Calculated properties

CdCl2-type anhydrous magnesium chloride, T = 600 K | r2SCAN+rVV10 | median v_g (heat carriers, highest-κ direction): 2.7 km s⁻¹ | median relaxation time of heat-carrying phonons along the highest-κ direction: 1.8 ps
V2O5 (space group C2/m), at 300 K | r2SCAN+rVV10 | median speed of heat-carrying phonons along the lowest-κ direction: 2.0 km s⁻¹ | κ-weighted median phonon lifetime for transport along the least conductive direction: 3.6 ps
NiS6F2 (space group C2/m), at 300 K | r2SCAN+rVV10 | median v_g (heat carriers, highest-κ direction): 2.6 km s⁻¹ | median relaxation time of heat-carrying phonons along the highest-κ direction: 2.0 ps
K2SrCeSe4 (potassium strontium cerium selenide) (space group P2/m, monoclinic), T = 300 K | r2SCAN+rVV10 | median v_g (heat carriers, highest-κ direction): 1.4 km s⁻¹ | median relaxation time of heat-carrying phonons along the highest-κ direction: 11 ps
NdMnSbO (space group P4/nmm, tetragonal), T = 300 K | r2SCAN meta-GGA | median speed of heat-carrying phonons along the lowest-κ direction: 1.6 km s⁻¹ | κ-weighted median phonon lifetime for transport along the least conductive direction: 41 ps
Tl2MnSnTe4 (thallium manganese tin telluride) (space group I-42m, tetragonal), T = 300 K | r2SCAN+rVV10 | median speed of heat-carrying phonons along the lowest-κ direction: 0.84 km s⁻¹ | κ-weighted median phonon lifetime for transport along the least conductive direction: 14 ps
ZrSeS (space group P21/m, monoclinic), T = 300 K | r2SCAN+rVV10 | median speed of heat-carrying phonons along the lowest-κ direction: 1.6 km s⁻¹ | κ-weighted median phonon lifetime for transport along the least conductive direction: 57 ps
CsIn7S9 (cesium indium sulfide) (space group Pmmn, orthorhombic), T = 300 K | r2SCAN+rVV10 | median speed of heat-carrying phonons along the lowest-κ direction: 0.93 km s⁻¹ | κ-weighted median phonon lifetime for transport along the least conductive direction: 13 ps
Gd2GeI2 (space group P-3m1, trigonal), T = 600 K | r2SCAN+rVV10 | median speed of heat-carrying phonons along the lowest-κ direction: 0.99 km s⁻¹ | κ-weighted median phonon lifetime for transport along the least conductive direction: 37 ps
Mn2TeS6 (space group C2/m, monoclinic), T = 600 K | r2SCAN+rVV10 | median speed of heat-carrying phonons along the lowest-κ direction: 1.7 km s⁻¹ | κ-weighted median phonon lifetime for transport along the least conductive direction: 21 ps
ZnAl2SiO6 (space group C2/c), at 600 K | r2SCAN meta-GGA | median speed of heat-carrying phonons along the lowest-κ direction: 2.0 km s⁻¹ | κ-weighted median phonon lifetime for transport along the least conductive direction: 4.9 ps
LaUO2Cl2 (space group P4mm, tetragonal), T = 600 K | r2SCAN+U | median v_g (heat carriers, highest-κ direction): 2.1 km s⁻¹ | median relaxation time of heat-carrying phonons along the highest-κ direction: 2.0 ps
AuInTe2 (space group I-42m), at 300 K | r2SCAN+rVV10 | median speed of heat-carrying phonons along the lowest-κ direction: 0.98 km s⁻¹ | κ-weighted median phonon lifetime for transport along the least conductive direction: 55 ps
Sb2OSe2 (space group C2/m), at 300 K | r2SCAN+rVV10 | median v_g (heat carriers, highest-κ direction): 1.9 km s⁻¹ | median relaxation time of heat-carrying phonons along the highest-κ direction: 5.3 ps
BaGeTeO6 (space group P312, trigonal), T = 300 K | r2SCAN meta-GGA | median v_g (heat carriers, highest-κ direction): 2.2 km s⁻¹ | median relaxation time of heat-carrying phonons along the highest-κ direction: 10 ps
CoMn2Ti2S8 (space group C2/m), at 600 K | r2SCAN meta-GGA | median v_g (heat carriers, highest-κ direction): 2.4 km s⁻¹ | median relaxation time of heat-carrying phonons along the highest-κ direction: 2.0 ps